At the HSE level, Na3WO3F3 [R3] shows a magnetic moment of 0.00 μB/atom. According to r²SCAN, CaGe$_2$LiNi$_2$ [P$\bar{3}$m1] has a magnetic moment of 0.00 μB/atom. At the r²SCAN+rVV10 level, BiIn<sub>2</sub>GaS<sub>6</sub> [P2<sub>1</sub>/m] shows a magnetic moment of 0.00 μB/atom. At the r²SCAN+rVV10 level, NaMgBO<sub>3</sub> [C2/c] shows a magnetic moment of 0.00 μB/atom.